| Crystal | System | Method | Remark | Result |
|---|---|---|---|---|
| SnS$_2$ | freestanding sheet | PBE+D3(BJ) | - | ionization energy 6.8 eV |
| MoSeTe | freestanding sheet | r²SCAN | doubtful: it includes the strain energy of another functional's geometry | ΔE$_f$ -0.5 eV/atom |